We ran r2SCAN + a wind-force scattering model on the migration of a lattice Al atom into a neighboring V_Al site in rhombohedral Al₅Mo (space group R3̄c) (2.71 Å jump with fractional vector 0.34, 0, 0.08, from the 12c Al site to the 18e Al site) (remark: this method missed its lab check; the calculated sign isn't robust; its sign is often wrong in transition metals) and found that its wind effective charge–resistivity product K for current along the hop direction (negative if the atom is pushed with the electrons) is -16 μΩ cm, its wind effective valence multiplied by resistivity, K, for current flow parallel to c (negative sign for a wind force along the electron flow) is -33 μΩ cm and its wind-force coefficient K, product of the wind effective valence and the resistivity, with current normal to the c axis (negative = pushed with the electron flow) is 10 μΩ cm.
We ran PBEsol + a wind-force scattering model on the jump of one solute Ru atom into a neighboring Ir vacancy in Ir (space group Fm-3m) (2.72 Å jump with fractional vector 0, 0.5, 0.5) (remark: the same calculation in r2SCAN missed its lab check; not relaxed in its magnetic state; its sign is often wrong in transition metals) and found that its wind effective charge–resistivity product K for current along the hop direction (negative if the atom is pushed with the electrons) is 52 μΩ cm.